[r2SCAN meta-GGA] Sc4PtAu3 in Pmm2: reflectivity (450 nm) = 38 %, reflectivity (550 nm) = 52 %, reflectivity (633 nm) = 59 %, reflectivity (650 nm) = 60 %
[r²SCAN+rVV10] In1 K3 Se6 Y2 in No. 12: average atomic basin volume of potassium from Bader analysis = 21.2 Å3, average atomic basin volume of yttrium from Bader analysis = 15.3 Å3, average atomic basin volume of indium from Bader analysis = 17.2 Å3, average atomic basin volume of selenium from Bader analysis = 37.6 Å3
[r2SCAN meta-GGA] NbTcP in Pnma: mean atomic volume = 14.4 Å^3/atom
[r2SCAN meta-GGA] LaAgGa2 in Cmcm: ε′(633 nm) = 0.50, optical dielectric constant (imaginary part, 633 nm) = 26
[r2SCAN meta-GGA] Am1 Fr3 O6 Sb2 in No. 164: absolute value of eQV_zz/h at the oxygen nucleus = 5.27 MHz, highest-frequency O NQR line = 1.58 MHz
[r2SCAN meta-GGA] Ag1 Bi1 F6 Rb2 in No. 14: energy above the hull (EAH) = 37 meV/atom, cohesive energy per atom = 3.65 eV atom⁻¹, mass density = 5.18 g/cm^3, E_form (SOC) = -2.398 eV atom⁻¹
[r2SCAN meta-GGA] Br2 F4 Ti1 Tl2 in No. 139: dNN(Ti–F) = 1.85 Å, dNN(Ti–Br) = 2.57 Å, dNN(Tl–F) = 3.30 Å
[r2SCAN meta-GGA] Ba2 P1 Pt6 Sb1 in No. 12: bare intraband plasma frequency ħω_p = 3.55 eV, lowest of the three principal unscreened plasma energies = 3.34 eV, lowest plasmon energy = 11.57 eV, LSPR quality factor −ε′/ε″ (λ = 633 nm) = 0.00, solar energy absorption of an opaque layer = 45 %, visible transmittance T_vis at a film thickness of 10 nm = 27 %